Calculated properties

Experiment gives SrCl2 (Fm-3m) a formation enthalpy of -828.4 kJ/mol (298 K). We ran LDA on SrCl2 [P-62m] (remark: doubtful: it includes the strain energy of another functional's geometry) and found that its ΔH<sub>f</sub> is -2.75 eV per atom.